First-principles data

r²SCAN gives an O atom (bonded to 2 Ga at 1.83 to 1.84 Å) in amorphous Ga-Zn oxide (Ga:Zn = 5:1) (defect-free, quenched sample 3) (remark: such values missed their lab check; a learned potential made the glass) a quadrupole coupling C_Q of ¹⁷O of 4.34 MHz and a field-gradient asymmetry η of 0.73.